DFT results

Crystal  System  Method  Remark  Result
amorphous In-Zn oxide (In:Zn = 2:1)  O atom (bonded to 2 In and 2 Zn; 3.48 Å from the defect) at two interstitial H from a split H2 (charge 0; as one H on metal and a hydroxyl; the metals nearest to either H are Zn at 1.7 Å, In at 2.1 Å, In at 2.6 Å, In at 2.8 Å and In at 2.9 Å)  r2SCAN  such values missed their lab check; a learned potential made the glass  C_Q (e²qQ/h) of ¹⁷O 3.25 MHz; electric field gradient asymmetry parameter 0.74
amorphous form of Ga₂O₃  O atom (bonded to 3 Ga at 1.83 to 1.91 Å) (the highest in coupling of 5 such), pristine structure from quench run 5  r2SCAN with semicore states  such values missed their lab check; a learned potential made the glass  C_Q (e²qQ/h) of ¹⁷O 6.43 MHz
amorphous In-Zn oxide (In:Zn = 5:1)  O atom (neighbours Zn at 1.98 Å (which has 4 O), In at 2.22 Å (5 O), In at 2.27 Å (6 O), In at 2.29 Å (5 O); 2.83 Å from the defect) at interstitial H (charge -1; as H on metal; nearest metals In at 1.7 Å, In at 2.5 Å, In at 3.1 Å, In at 3.3 Å and In at 3.4 Å)  LAK on r2SCAN geometries  such values missed their lab check; a learned potential made the glass; usually not the lowest form at this charge; includes a lasting rearrangement of the glass  C_Q (e²qQ/h) of ¹⁷O 3.61 MHz; electric field gradient asymmetry parameter 0.32
amorphous multicomponent oxide with In, Ga and Zn cations in a mole ratio of 3:1:1  O atom (bonded to 2 In, 1 Ga and 1 Zn at 1.89 to 2.28 Å), pristine structure from quench run 7  LAK on r2SCAN geometries  such values missed their lab check; a learned potential made the glass  C_Q (e²qQ/h) of ¹⁷O 2.03 MHz
amorphous Ga-Zn-O with Ga:Zn = 1:2  O atom (bonded to 1 Ga and 2 Zn at 1.82 to 1.94 Å), pristine structure from quench run 6  LAK on r2SCAN geometries  such values missed their lab check; a learned potential made the glass  C_Q (e²qQ/h) of ¹⁷O 4.35 MHz
amorphous In-Ga-Zn oxide (In:Ga:Zn = 3:2:1)  O atom (bonded to 1 In, 1 Ga and 1 Zn; 2.33 Å from the defect) at interstitial H (charge +1; as a hydroxyl; nearest metals Zn at 2.3 Å, In at 2.4 Å, In at 2.6 Å, In at 2.7 Å and In at 3.5 Å)  LAK on r2SCAN geometries  such values missed their lab check; a learned potential made the glass  C_Q (e²qQ/h) of ¹⁷O 4.48 MHz
amorphous multicomponent oxide with In, Ga and Zn cations in a mole ratio of 1:3:6  O atom (bonded to 3 Zn; 3.64 Å from the defect) at an O vacancy holding one H (charge +1; as H on metal; the missing O was bonded to 1 Ga and 3 Zn; nearest metals Ga at 1.8 Å, Zn at 2.0 Å, Zn at 2.3 Å, Zn at 2.8 Å and Ga at 3.4 Å)  LAK on r2SCAN geometries  such values missed their lab check; a learned potential made the glass  C_Q (e²qQ/h) of ¹⁷O 2.85 MHz
amorphous In-Zn-O with In:Zn = 1:2  O atom (bonded to 2 In and 2 Zn; 3.03 Å from the defect) at an O vacancy holding two H (charge 0; as two H on metals; the missing O was bonded to 1 In and 3 Zn; nearest metals Zn at 1.8 Å, In at 1.8 Å, Zn at 2.2 Å, Zn at 2.7 Å and In at 3.2 Å)  r2SCAN  such values missed their lab check; a learned potential made the glass  C_Q (e²qQ/h) of ¹⁷O 2.26 MHz; electric field gradient asymmetry parameter 0.62
amorphous multicomponent oxide with In, Ga and Zn cations in a mole ratio of 1:1:2  O atom (bonded to 3 In; 3.25 Å from the defect) at interstitial H (charge +1; as a hydroxyl; nearest metals Zn at 2.4 Å, Zn at 2.4 Å, Zn at 2.5 Å, In at 2.7 Å and Zn at 2.8 Å)  r2SCAN  such values missed their lab check; a learned potential made the glass; includes a lasting rearrangement of the glass  C_Q (e²qQ/h) of ¹⁷O 6.23 MHz; electric field gradient asymmetry parameter 0.11
amorphous In-Zn oxide (In:Zn = 1:1)  O atom (bonded to 2 In and 2 Zn; 2.93 Å from the defect) at interstitial H (charge -1; as a hydroxyl; nearest metals Zn at 2.5 Å, Zn at 2.7 Å, In at 2.8 Å, In at 2.8 Å and In at 3.0 Å)  r2SCAN  such values missed their lab check; a learned potential made the glass; it may ionize in a larger cell; metals trap two of the electrons, and in HSE06 such forms are almost never as stable as charge +1  C_Q (e²qQ/h) of ¹⁷O -3.21 MHz; electric field gradient asymmetry parameter 0.27
amorphous Ga-Zn-O with Ga:Zn = 1:5  O atom (bonded to 2 Ga and 1 Zn; 3.88 Å from the defect) at interstitial H (charge +1; as a hydroxyl; nearest metals Zn at 2.5 Å, Zn at 2.6 Å, Zn at 2.6 Å, Zn at 2.7 Å and Zn at 2.7 Å)  HSE06 on r2SCAN geometries  such values missed their lab check; a learned potential made the glass; includes a lasting rearrangement of the glass  C_Q (e²qQ/h) of ¹⁷O 6.22 MHz
amorphous phase of InGaZnO₄ (3 K/ps quench)  O atom (bonded to 1 In and 2 Ga; to 2 In and 2 Ga without the defect; 3.31 Å from the defect) at an O vacancy (charge +2; the missing O was bonded to 3 Ga; nearest metals Ga at 1.6 Å, Ga at 2.1 Å, Ga at 2.7 Å, Ga at 2.7 Å and In at 3.2 Å)  r2SCAN  such values missed their lab check; a learned potential made the glass; includes a lasting rearrangement of the glass  C_Q (e²qQ/h) of ¹⁷O 3.42 MHz; electric field gradient asymmetry parameter 0.39
amorphous form of In₂O₃  O atom (bonded to 4 In; 2.59 Å from the defect) at interstitial H (charge -1; as H on metal; nearest metals In at 1.9 Å, In at 2.0 Å, In at 2.9 Å, In at 3.3 Å and In at 3.4 Å)  LAK on r2SCAN geometries  such values missed their lab check; a learned potential made the glass; the structure isn't a minimum in HSE06; usually not the lowest form at this charge  C_Q (e²qQ/h) of ¹⁷O 2.39 MHz
amorphous Ga-Zn oxide (Ga:Zn = 2:1)  O atom (bonded to 3 Ga; 3.03 Å from the defect) at an O vacancy holding one H (charge +1; as H on metal; the missing O was bonded to 2 Ga and 2 Zn; nearest metals Ga at 2.2 Å, Zn at 2.4 Å, Ga at 2.4 Å, Zn at 2.6 Å and Ga at 3.5 Å)  r2SCAN  such values missed their lab check; a learned potential made the glass  C_Q (e²qQ/h) of ¹⁷O 6.33 MHz; electric field gradient asymmetry parameter 0.14
amorphous multicomponent oxide with In, Ga and Zn cations in a mole ratio of 10:1:1  O atom (bonded to 3 In and 1 Ga; 3.25 Å from the defect) at an O vacancy (charge +2; the missing O was bonded to 2 In and 1 Ga; nearest metals Ga at 1.3 Å, In at 2.4 Å, In at 2.5 Å, Zn at 2.9 Å and In at 3.3 Å)  LAK on r2SCAN geometries  such values missed their lab check; a learned potential made the glass; includes a lasting rearrangement of the glass  C_Q (e²qQ/h) of ¹⁷O -2.81 MHz
amorphous In-Ga-Zn oxide (In:Ga:Zn = 2:1:3)  O atom (bonded to 1 In, 1 Ga and 1 Zn; 3.84 Å from the defect) at an O vacancy holding two H (charge +2; as one H on metal and a hydroxyl; the missing O was bonded to 2 In and 2 Zn; nearest metals In at 2.1 Å, In at 2.2 Å, Zn at 2.6 Å, Zn at 3.1 Å and Zn at 3.2 Å)  r2SCAN  such values missed their lab check; a learned potential made the glass  C_Q (e²qQ/h) of ¹⁷O 4.97 MHz; electric field gradient asymmetry parameter 0.50